{"compound": "alpha-Al2O3", "space_group": "R-3c", "system": "Si on Al's site next to Y on Al's site, charge 0, spin 1/2, about C3 symmetry, nucleus: Al with 6 O at 1.79 to 2.00 Å, 3.76 Å from the atom with the most spin, mean of 3 alike", "method": "DD-PBE0 on HSE06 geometries", "remark": "this charge is never the stable one", "e²qQ/h of ²⁷Al [MHz]": -5.56, "Voronoi atomic spin population ρ [electrons]": 0.003}
{"compound": "wurtzite AlN", "system": "Li dopant on an Al site, charge -1, spin 1/2, about C3v symmetry, nucleus: Al with 4 N at 1.85 to 1.91 Å, 4.92 Å from the atom with the most spin, mean of 3 alike", "method": "PBEsol on HSE06 geometries", "e²qQ/h of ²⁷Al [MHz]": -3.74, "Voronoi atomic spin population ρ [electrons]": 0.004}